DFT results

We ran G0W0 from r2SCAN + r2SCAN relaxation energies on interstitial Cu in bixbyite indium(III) oxide (Ia-3, cubic) (remark: a lower state may be missing; less sure for a partly filled d or f shell; the host's gap may be too narrow; not converged with the cell's size; not checked against measurements) and found that its (2+/+) double donor level above the valence band is 1.50 eV.
We ran PBEsol + Landauer transport on Zn solutes at the symmetric Σ7 (21-30)[0001] tilt boundary in hcp Ru (solute in place of Ru, solute density per area 3.28 nm⁻²) (remark: the same calculation in r2SCAN missed its lab check on pure metals' clean boundaries; may not be converged) and found that its additional specific resistance due to the solute is 0.211 fΩ m², its RA product is 0.790 fΩ m², its mean probability of electron backscattering at the interface is 53.5 % and its conductance per area from the Landauer formula is 0.6773 ×10¹⁵ S/m².
When Ir_5 cluster on the bare TiN(111) surface with Ti as the outermost layer (lowest-energy 2D structure, lying flat) is calculated with PBEsol (remark: includes a change of the slab's own moment; the slab's magnetism may be an artefact), the shortest Ir-Ir distance in the cluster is 2.87 Å, the d_min(Ti_surf) is 2.36 Å, the overall charge state of the cluster from Bader charge analysis is -5.14 e, the net spin magnetization of the cluster by Hirshfeld partitioning is 0.0 Bohr magnetons and the cluster/support interaction energy with the isolated cluster kept at its adsorbed geometry (positive for attraction) is 33.53 eV.
When gaseous MnCl(CO)3 (name: tricarbonylchloromanganese) is calculated with ωB97M-V//ωB97X-D3(BJ), the Mn 3d contribution to the hole orbital after ionisation without geometry relaxation is 60 %, the O 2p contribution to the hole orbital after ionisation without geometry relaxation is 14 %, the C 2p contribution to the hole orbital after ionisation without geometry relaxation is 11 %, the Cl 3p contribution to the hole orbital after ionisation without geometry relaxation is 9 % and the RMS radius of the vertically ionized orbital is 1.6 Å.
When an O atom (neighbours Ga at 1.84 Å (which has 3 O), Zn at 2.00 Å (4 O), Zn at 2.04 Å (4 O), Zn at 2.22 Å (4 O); 2.8 Å from the defect) at an O vacancy (charge +1; the missing O was bonded to 1 Ga and 2 Zn; nearest metals Ga at 1.8 Å, Zn at 1.9 Å, Zn at 2.0 Å, Zn at 3.2 Å and Ga at 3.2 Å) in amorphous Ga-Zn oxide (Ga:Zn = 1:5) is calculated with LAK on r2SCAN geometries (remark: not checked against measurements; a learned potential made the glass; this form is never the stable one in HSE06), the isotropic ¹⁷O hyperfine constant a_iso is -53.2 MHz, the smallest-magnitude principal value of the ¹⁷O hyperfine tensor is -41.1 MHz, the ¹⁷O hyperfine coupling A_yy (intermediate-magnitude principal value) is -41.2 MHz and the largest-magnitude principal value of the ¹⁷O hyperfine tensor is -77.3 MHz.
We ran transition-state theory on ωB97M-V//r2SCAN+rVV10 on the etch step (*O)3SiH + H2O(g) → (*O)2SiH(OH) + *OH (H2O breaking the Si-O back bond) on OH-covered SiO₂ (101) surface (α-cristobalite model) with 4.9 (Si-O)3Si-OH groups per nm² (A = 1.63 nm² per surface cell) (remark: r2SCAN+rVV10 missed its lab check on barriers) and found that its log10 of the gas-surface reaction rate per open site in s⁻¹ at 1 Torr and 25 °C, gas phase as the initial state is -19.3, its log10 of the gas-surface reaction rate per open site in s⁻¹ at 1 Torr and 250 °C, gas phase as the initial state is -10.2, its log10 of the gas-surface reaction rate per open site in s⁻¹ at 1 Torr and 600 °C, gas phase as the initial state is -5.2, its log10 of the rate constant (s⁻¹) from the adsorbed state at 25 °C is -18.5, its log10 of the rate constant (s⁻¹) from the adsorbed state at 250 °C is -5.4 and its log10 of the rate constant (s⁻¹) from the adsorbed state at 600 °C is 1.6.
When Ce-alloyed polar Pca2₁ HfO₂ with Ce on 6.25% of cation sites (film orientation (111), -3% biaxial strain, single quasi-random Hf₃₀Ce₂O₆₄ supercell, lowest unconstrained path located for switching 32 formula units) is calculated with HSE06 on r2SCAN+rVV10 geometries (remark: the saddle is unconfirmed), the calculated band gap (at the transition state) is 3.95 eV.
We ran PBEsol on the step running along the [1-10] direction on the (110) facet of cubic molybdenum (Im-3m, cubic) (unreconstructed monatomic step, vicinal (7 7 -2) surface, terrace width 10.9 Å, Mo atom with coordination number 13 (cutoff 3.25 Å)) and found that its outward displacement from the bulk position normal to the vicinal surface is 0.06 Å, its mean bond strain with respect to the bulk crystal is -0.9 % and its centre of the occupied d band (ε_d − E_F) is -2.68 eV.
When gaseous Ti(OtBu) (name: (tert-butoxo)titanium) is calculated with r2SCAN-D4//ωB97X-D3(BJ) (remark: not checked against measurements; a ground state's spin is unsure), the vertical ionisation energy (VIE) is 5.63 eV, the adiabatic ionization energy (rearranged cation) is 5.81 eV, the E(neutral) − E(anion) with both at the neutral equilibrium geometry is 0.70 eV and the AEA is 0.85 eV.
When H₃PO₄ attack on cyclic Si(OH)₂O(SiH₂O) (a molecular model of strained SiO₂) in aqueous solution with cleavage of the Si–O bond at Si(OH)₂-O (associative pathway, 3 additional explicit waters, etchant concentration 1 mol/L) is calculated with LC-ωPBE-D3(BJ)/SMD//B3LYP-D4 (remark: this method missed its lab check), the Gibbs energy change ΔG for forming the prereaction complex from the separated reactants at 25 °C is 19.0 kJ mol⁻¹, the relative Gibbs energy of TS1 (Si-O formation, 25 °C, separated reactants taken as zero) is 25.3 kJ mol⁻¹, the ΔG for forming the first intermediate, an adduct, from the separate reactants at 25 °C is -6.6 kJ mol⁻¹, the relative free energy at 25 °C of the adduct formed as the second intermediate, with the sum of the isolated reactants set to zero is 14.0 kJ mol⁻¹, the ΔG(separated reactants → TS3, 25 °C) for Si–O cleavage coupled with 2 H transfers is 19.3 kJ mol⁻¹ and the ΔG_PC relative to isolated reactants (T = 25 °C) is -85.2 kJ mol⁻¹.
We ran HSE06 on r2SCAN geometries on the extrinsic stacking fault (ESF) on (111) in cubic zinc selenide (F-43m, cubic) (periodic images 52 Å apart) (remark: a shift away from the gap comes only from the repetition) and found that its calculated band-gap shrinkage is -0.003 eV, its ΔE_v relative to the perfect crystal is 0.005 eV and its conduction band offset relative to the perfect crystal (positive upward) is 0.008 eV.
When the gas-phase dissociation CCl4⁻ (much stretched) → CCl3 + Cl⁻ is calculated with ωB97M-V//ωB97X-D3(BJ) (remark: not checked against measurements), the D(0 K) is 0.38 eV.
When a Ga atom (bonded to 5 O at 1.83 to 2.15 Å) in amorphous In-Ga-Zn oxide (In:Ga:Zn = 1:4:1) (defect-free, quenched sample 2) is calculated with r2SCAN (remark: such values missed their lab check; a learned potential made the glass), the nuclear quadrupole coupling constant C_Q of ⁷¹Ga is 18.6 MHz and the η_Q is 0.83.
We ran r2SCAN+rVV10 on B4 AlN with 8.33% As occupancy of the anion site (Al₄₈N₄₄As₄ cell at its equilibrium lattice parameters) (remark: this method missed its lab check) and found that its in-plane optical dielectric constant (perpendicular to c) is 4.68 and its extraordinary component of the high-frequency dielectric tensor, E ∥ c is 5.01.
We ran RPBE//r2SCAN+rVV10 on the etch reaction ZnF2(s) + pyridine(g) → ZnF2(py)(g) (py = pyridine) of solid ZnF₂ (P42/mnm) (remark: only r2SCAN+rVV10 has a lab check's verdict) and found that its overall reaction energy, normalised to the number of atoms removed is 0.51 eV.
When the gas-phase dissociation AlHEt2 → AlHEt + C2H5 is calculated with CCSD(T)//ωB97X-D3(BJ) (remark: not checked against measurements), the D_0 is 3.27 eV.
When interstitial Zn in w-aluminum nitride (uncharged defects at 1E20/cm3, mean over crystal directions) is calculated with PBEsol (partly with r2SCAN force constants) + T-matrix and Boltzmann transport (remark: the same calculation in r2SCAN missed its lab check), the κ_lat at 300 K with defect-induced IFC changes alone (defect mass set to zero) is 150 W/m·K.
We ran HSE06 on r2SCAN geometries on an O atom (bonded to 2 In, 1 Ga and 1 Zn; to 1 In, 1 Ga and 1 Zn without the defect; 3.88 Å from the defect) at interstitial H (charge -1; as H on metal; nearest metals In at 1.8 Å, Ga at 2.4 Å, In at 2.6 Å, In at 3.2 Å and Zn at 3.4 Å) in In-Ga-Zn oxide (amorphous, 2:1:1 metal atomic ratio) (remark: such values missed their lab check; a learned potential made the glass; usually not the lowest form at this charge; includes a lasting rearrangement of the glass) and found that its NQCC C_Q for ¹⁷O is 1.77 MHz.
We ran LAK with a full core hole on r2SCAN geometries on an O atom (neighbours Zn at 1.91 Å (which has 4 O), Zn at 1.99 Å (4 O), Zn at 2.06 Å (4 O), In at 2.17 Å (6 O)) in amorphous In-Ga-Zn oxide (In:Ga:Zn = 1:1:4) (defect-free, quenched sample 2, 1 eV broadening, energy scale calibrated to ZnO's measured peak) (remark: such values missed their lab check; a learned potential made the glass) and found that its rising-edge energy at 0.25 Mb in the O K-edge absorption spectrum is 532.27 eV, its center of gravity of the O K-edge absorption from 528 to 548 eV is 538.45 eV, its photon energy of the 1st of 2 absorption maxima at the oxygen K edge is 534.4 eV and its position of the 2nd of 2 oxygen K-edge absorption peaks is 543.0 eV.
We ran LDA on polar orthorhombic (Pca21) ZrO₂ with Ga on 6.25% of the cation sites and Nb on 6.25% of the cation sites (fully relaxed, one Zr₂₈Ga₂Nb₂O₆₄ SQS, uniform switching through the tetragonal P4_2/nmc structure) (remark: the same calculation in r2SCAN+rVV10 missed its lab check; real films switch at far lower fields) and found that its intrinsic coercive field from max. dE/dP along the path, forward switching is 7.1 MV/cm and its intrinsic E_c from the steepest slope of the path (backward) is 7.1 MV/cm.
When the net deposition reaction TaCl₅ (g) + 9⁄2 Si₂H₆ (g) -> TaSi₂ (s) + 5⁄2 SiCl₂ (g) + 9⁄2 H₂ (g) + 9⁄2 SiH₄ (g) is calculated with r2SCAN+rVV10//rev-vdW-DF2 (remark: this method missed its lab check, putting depositions too far uphill), the ΔE_el for the reaction is 2.01 eV, the ΔG at 200 °C with each gas at 1 bar is -1.57 eV, the ΔG at 300 °C with each gas at 1 bar is -2.24 eV and the ΔG at 400 °C with each gas at 1 bar is -2.90 eV.
We ran rev-vdW-DF2//r2SCAN+rVV10 on trisilylamine adsorbed on hydroxylated α-Al2O3(0001), with 15.3 bridging OH per nm² (not dissociated, surface concentration 0.73E14 cm-2) (remark: not checked against measurements) and found that its adsorption energy (negative if bound) is -0.55 eV.
We ran scalar-relativistic PBE0 on a two-atom system of uncharged Co and In in free space (most stable electronic state found, E = 0 for the dissociated atoms) (remark: not checked against measurements) and found that its interaction energy at a separation of 0.3 Å is 8346.9 eV, its interaction energy at a separation of 0.35 Å is 5622.7 eV, its interaction energy at a separation of 0.4 Å is 3914.1 eV, its interaction energy at a separation of 0.45 Å is 2823.6 eV, its interaction energy at a separation of 0.5 Å is 2051.0 eV and its interaction energy at a separation of 0.6 Å is 1079.8 eV.
We ran r2SCAN+rVV10 on the reaction Si-Si + H2 → Si-H + H-Si of one molecule with one Si-Si bond in hydrogenated a-SiC containing 42 atom % H (Si₄₀C₄₄H₆₀ supercell) (at one 2.29 Å bond picked for a low transition state, with the attacked Si bonded to 2 C and 2 Si, and the leaving Si to 1 H, 2 C and 1 Si at angles of 94°, 107° and 116° to the bond, before the molecule comes) (remark: the glass is a bond-switching model) and found that its QTAIM charge of the attacked Si center is 1.54 e and its net Bader charge on the departing Si is 1.61 e.
When the CrCl₅(H₂O)²⁻ ion in water solution (quartet state, octahedral geometry) is calculated with B3LYP-D4/C-PCM with no outer waters, the highest normal-mode frequency (harmonic) is 3761 cm^-1.
We ran PBEsol on a rutile TiO₂/SnO₂ (100) superlattice (2/2 periodicity in cation planes, stress-free cell of Pc symmetry, with a, b and c following the ideal rutile axes) (remark: the same calculation in r2SCAN+rVV10 missed its lab check; the cell is polar, so this may be a frozen ferroelectric's response; undoped rutile TiO2 comes out much too soft) and found that its frequency of the a-polarised soft phonon is 216 cm^-1, its b-axis soft-mode frequency is 206 cm^-1, its soft phonon frequency for polarization along c is 114 cm^-1, its ratio of the soft-mode dielectric strength to the ionic permittivity along a is 0.18, its soft-mode dielectric strength normalised to the sum over all polar phonons (E ∥ b) is 0.13 and its relative contribution of the soft mode to the lattice dielectric constant along c is 0.13.
When an In atom (bonded to 6 O; 2.77 Å from the defect) at interstitial H (charge -1; as a hydroxyl; nearest metals In at 2.7 Å, In at 2.7 Å, In at 2.7 Å, In at 2.8 Å and In at 2.9 Å) in amorphous ternary oxide containing indium and gallium in a mole ratio of 3 to 1 is calculated with r2SCAN (remark: such values missed their lab check, which had only other elements; a learned potential made the glass; it may ionize in a larger cell; metals trap two of the electrons, and in HSE06 such forms are almost never as stable as charge +1; the sign means little, as η is near 1), the quadrupole coupling constant C_Q of ¹¹⁵In is -180 MHz and the η_Q is 0.94.
When the initial uptake of tricarbonyl(trimethylenemethane)ruthenium after the inhibitor aniline (100 Pa; a full layer wherever it stays) on clean Ru(0001) vs. AlN(0001) with 75% of the surface Al atoms terminated by NH₂ and 25% by NH₃ (precursor supplied at 10 Pa) is calculated with transition-state theory on rev-vdW-DF2//r2SCAN+rVV10 (no better than guessing on published processes) (remark: this method missed its lab check on sticking probabilities; first steps on ideal surfaces, not a film's selectivity; this approach missed its lab check on selectivity; uptake on AlN may be too low; uptake on Ru(0001) may be too high), the base-10 logarithm of the uptake rate on Ru(0001) relative to AlN at 150 °C is 20.4, the base-10 logarithm of the uptake rate on Ru(0001) relative to AlN at 250 °C is 17.3 and the base-10 logarithm of the uptake rate on Ru(0001) relative to AlN at 350 °C is 15.1.
When the 180° domain wall on (10-10) in wurtzite Al0.667Ca0.167Si0.167N (the zigzag inversion boundary IDB*, one random arrangement of 216 sites) is calculated with r2SCAN+rVV10 (remark: not checked against measurements; a lower form on the path isn't counted), the domain wall energy is 158 mJ/m² and the average domain wall migration barrier per unit area for a one-step advance of a flat wall is 509 mJ/m².
When InAs (space group F-43m) doped with 5.6×10²⁰ cm⁻³ Bi occupying 3.12% of the As sublattice (ordered doping with neutral centers, lattice parameters constrained to undoped r2SCAN+rVV10 values, excluding spin-orbit coupling) is calculated with LAK on r2SCAN geometries (remark: not checked against measurements), the dopant scattering strength for electrons 1.27 eV from the band edge at scattering vector 0.90 Å⁻¹, as rms matrix element times cell volume is 57 eV Å³.
We ran r2SCAN-D4//ωB97X-D3(BJ) on the gas-phase ion-pair formation e⁻ + Ir(acac)(CO)2 → Ir(CO)2⁺ + acac⁻ + e⁻ (acac: acetylacetonato) (remark: not checked against measurements; a ground state's spin is unsure) and found that its thermochemical threshold at 0 K is 10.50 eV.
When the formation of N* and O* from NO* on the Si-terminated PtSi(011) slab (bulk lattice parameters b < a < c) is calculated with harmonic transition-state theory on optB88-vdW//rev-vdW-DF2 (remark: the same calculation in rev-vdW-DF2 missed its lab check on barriers; the surface itself rearranges), the log10 k_b (s⁻¹ per site, unit coverages) at 300 °C is -6.3.